Computed values

unsupported (001) nanosheet comprising 6 cationic layers of antipolar Pbca-Hf0.5Zr0.5O2, indexed on a 10.0 × 5.2 × 5.1 Å cell, Hf and Zr in alternate planes, bare, doped with 1 La for Hf and 1 interstitial H per 53 Å² cell, dopants in the middle layers | one-shot HSE06 on r²SCAN+rVV10 orbitals and geometries (remark: not checked against measurements; includes a rearrangement of a face) | solution energy relative to hexagonal La2O3, H2O and monoclinic HfO2: 0.519 eV per La
substrate-free ZrO2 film 6 cation layers thick, cut parallel to the (001) plane of the monoclinic P21/c crystal, 2×1 cell, bare, doped with 1 La for Zr and 1 interstitial H per 54 Å² cell, dopants in the outermost cation layer | r²SCAN+rVV10 (remark: not checked against measurements) | solution energy relative to hexagonal La2O3, H2O and monoclinic ZrO2: -2.043 eV per La | ΔE_vac(doped) − ΔE_vac(undoped) with ΔE_vac taken as dopant-side face minus far face: -1.06 eV